1. ordered ZnS0.5Se0.25Te0.25 in I-4, #82: SevenNet-0 (machine-learned potential) second-order elastic constant C44 27.12 GPa, ν_VRH 0.351, longitudinal sound velocity v_l (polycrystalline) 4.185 km/s, polycrystalline shear wave velocity 2.004 km/s, Debye temperature from elastic wave velocities 235.1 K
2. VPdPt in Pmmm, #47, periodic 1/1 multilayer: DFT-PBEsol cell volume per atom 14.0 Å3/atom
3. BaSrOTe in Pma2, #28, periodic 2/2 multilayer: DFT-HSE06 effective mass of electrons 0.37 mₑ
4. MgMnW2O8 in P2, #3, periodic 1/1 multilayer: DFT-r2SCAN (remark: not the ground state) formation enthalpy -2.48 eV per atom